First-principles data

Zr2MnIr2CuAl2 (Fmm2, orthorhombic)
functional: MS-PBEl
remark: doubtful: it includes the strain energy of another functional's geometry
relative energy vs. the P-4m2 ordering with 100% heteroatomic pairs: 50.93 meV per atom